Q: What does ωB97M-V//r²SCAN+rVV10 give for the Cl2/amorphous SiO2 adsorption system, dried surface with strained, exposed silicon and 1.4 free OH per nm² (molecularly adsorbed at 0.69 per nm²) (remark: the same calculation in r2SCAN+rVV10 missed its lab check; one small patch, and a learned potential made the glass; the surface is metastable, as it has a lower form)?
A: The adsorption energy, negative when adsorption is favourable is -0.35 eV.

Task: estimate the ωB97M-V//r²SCAN+rVV10 result for the BF3/α-Al2O3(0001) adsorption system, fluorinated surface with 15.3 bridging fluorine atoms/nm² (molecularly adsorbed at 0.73 per nm²) (remark: not checked against measurements).
Answer: adsorption energy, negative when adsorption is favourable -0.23 eV